| crystal | symmetry | case | method | result |
|---|---|---|---|---|
| BaSrF2Cl2 | Imma | (110) surface, 4.3 Å film | HSE06@PBE | ionization energy 8.51 eV |
| BiSrBa | Imm2, No. 44 | - | DFT (PBE) | atomic volume 43.3 Å³ per atom |
| Sc2InAlN4 | P2/m | Ti substituting for Sc (site 1 of 2), under -0.5% of biaxial strain in the (001) plane (on the ordered crystal's own axes), 1 in 8 | DFT-LDA | substitutional energy 0.89 eV |
| (110) Heusler InCu2Lu surface | - | 9.3 Å film | DFT (PBE) | D(E) averaged from about 0.2 eV below to about 0.2 eV above E_F 0.528 states/eV per atom |